crystal & case & functional & remark & lower limit of log10 of the uptake rate on O-covered Mo over that on Si3N4 at 400 °C & lower limit of log10 of the uptake rate on O-covered Mo over that on Si3N4 at 550 °C & upper limit of the decimal logarithm of the uptake rate on Mo covered with O relative to that on Si3N4 at 400 °C & upper limit of the decimal logarithm of the uptake rate on Mo covered with O relative to that on Si3N4 at 550 °C \\
\hline
Mo(110), with half a layer of O in threefold hollows (2×1) versus amorphous Si3N4 with 4.3 NH2 and 4.3 NH per nm² & initial uptake of MoF6 with no inhibitor, at 10 Pa precursor & transition-state theory on optB88-vdW//r2SCAN+rVV10 (no better than guessing on published processes) & r2SCAN+rVV10 missed its lab check on sticking probabilities; first steps on ideal surfaces, not a film's selectivity; one patch of a glass that a learned potential made; the limits are for a further step that takes 1 s or no time; the slab has a lower form; this approach missed its lab check on selectivity; uptake on O-covered Mo may be too high & 0.7 & -2.3 & 1.8 & 2.4 \\